Simulation summary

| formula | space group | system | theory | remark | result |
|---|---|---|---|---|---|
| CdZn4Te5 | R3m, #160 | light: 520, lifetime: 1, gap: HSE06, bands: semilocal | a photovoltaic cell's simulation (drift-diffusion, with HSE06's gap and AMSET on r2SCAN's bands) | - | monochromatic cell efficiency η at 520 nm 46.6 %; open-circuit voltage under 520 nm laser illumination 1.33 V; I_sc per watt of incident laser power at 520 nm 416 mA/W; PV cell fill factor under monochromatic laser light at 520 nm 85 % |
| MgZn3Se4 | I-42m, #121 | - | a photovoltaic cell's simulation (drift-diffusion, with HSE06's gap and AMSET on r2SCAN's bands) | - | monochromatic cell efficiency η at 520 nm 0.00 % |
| defect chalcopyrite zinc selenogallate | - | light: 520, lifetime: 1, gap: HSE06, bands: semilocal, shift: -0.19 | a photovoltaic cell's simulation (drift-diffusion from r2SCAN and HSE06, with an input set by hand) | with an input set by hand | monochromatic cell efficiency η at 520 nm 59.1 %; open-circuit voltage under 520 nm laser illumination 1.71 V; I_sc per watt of incident laser power at 520 nm 414 mA/W; PV cell fill factor under monochromatic laser light at 520 nm 84 % |